Calculated properties

TiMo2NbC2 (space group Pm); r2SCAN; average nearest-neighbor distance at the 3-coordinate Mo site: 2.106 angstrom